## Ba3Ga2TiO8 in P-3m1
r²SCAN results
energy separation between the two highest valence bands: 0.00 eV

## orthorhombic Mn5Fe5Si6 in Amm2, No. 38
r²SCAN results
mean atomic volume: 12.0 Å3/atom

## orthorhombic K2CuMgCl5 in Cmc2_1, No. 36
r2SCAN+rVV10 results
3p orbital population per K atom (occupied states): 6.0
mean energy of the filled potassium 3p states measured from the valence band edge: -13.78 eV
3d orbital population per Cu atom (occupied states): 9.8
mean energy of the filled copper 3d states measured from the valence band edge: -0.87 eV
3p orbital population per Cl atom (occupied states): 5.7
mean energy of the filled chlorine 3p states measured from the valence band edge: -4.18 eV

## orthorhombic Sr2Ag2Sn3 in Cmcm, No. 63
r²SCAN results
unscreened Drude plasma energy: 3.32 eV
smallest principal value of unscreened ħω_p: 2.57 eV
first (lowest) plasmon energy: 11.49 eV
solar absorptance of an opaque sample: 51 %
VLT (10 nm film): 22 %
energy width ΔE of the hyperbolic window: 0.00 eV

## hexagonal BaPtS3 in P6_3/mmc, No. 194
r²SCAN results
pressure derivative of the band gap: -46.1 meV/GPa
theoretical band gap volume deformation potential: 2.20 eV
theoretical derivative of the smallest direct gap with respect to ln V: 2.60 eV
bulk modulus of elasticity: 47.6 GPa

## Sc2MnC2 in C2/m
r²SCAN results
incompressibility: 118 GPa

## Ni9Ge2Sb in P4/mmm
r²SCAN results
L* value: 85
CIE a*: 0.00
CIELAB b* (+ yellow, − blue): 10
C*_ab: 10

## triclinic C15H13Cl3EuN3O in P-1, No. 2
r2SCAN+rVV10 results
average Bader volume per N atom: 13.5 Å^3
average Bader volume per H atom: 5.4 Å^3
average Bader volume per Eu atom: 16.0 Å^3
average Bader volume per C atom: 10.2 Å^3
average Bader volume per O atom: 16.4 Å^3
average Bader volume per Cl atom: 32.2 Å^3

## orthorhombic NiSnS in Pca2_1, No. 29
r²SCAN results
DOS-weighted average of E − E_F over occupied S 3p states: -4.10 eV

## orthorhombic Ba3AlBi3 in Cmce, No. 64
r2SCAN+rVV10 results
principal EFG component V_zz at the Al site: -0.58 ×10²¹ V/m²
EFG asymmetry parameter η at the Al site: 0.47
Al NQCC (absolute value): 2.06 MHz
highest ν_NQR(Al): 0.593 MHz

## C14H8N2S2 in P21/c
r2SCAN+rVV10 results
S NQCC (absolute value): 27.8 MHz
highest ν_NQR(S): 15.0 MHz

## orthorhombic CeCoOs in Imma, No. 74
r²SCAN results
density of states at the Fermi level with spin-orbit coupling: 1.05 per eV per atom

## trigonal Ba3Ni2NpO9 in P-3m1, No. 164
HSE results
theoretical VBM–CBM gap: 0.00 eV

## rock-salt thorium(IV) carbide
r²SCAN results
average Bader volume per Th atom: 20.9 Å^3
average Bader volume per C atom: 17.7 Å^3

## tetragonal Cu10Fe2Sb4S13 in I-42m, No. 121
r²SCAN results
3d orbital population per Cu atom (occupied states): 9.7
mean energy of the filled copper 3d states measured from the valence band edge: -2.04 eV
3d orbital population per Fe atom (occupied states): 6.4
mean energy of the filled iron 3d states measured from the valence band edge: -3.36 eV
5s orbital population per Sb atom (occupied states): 1.8
mean energy of the filled antimony 5s states measured from the valence band edge: -9.19 eV

## rhombohedral RuPt2Au in R-3m, No. 166
r²SCAN results
partial DOS of Ru 4d states at E_F per eV and Ru atom: 1.69
partial DOS of Pt 5d states at E_F per eV and Pt atom: 1.03
partial DOS of Au 5d states at E_F per eV and Au atom: 0.17